Calculations on InGaAl2P3N (Pm) with PBEsol (remark: doubtful: it includes the strain energy of another functional's geometry) yield a ΔH_mix relative to InGaAl2N4 (Pm) and InGaAl2P4 (Pm) of 122.0 meV/atom.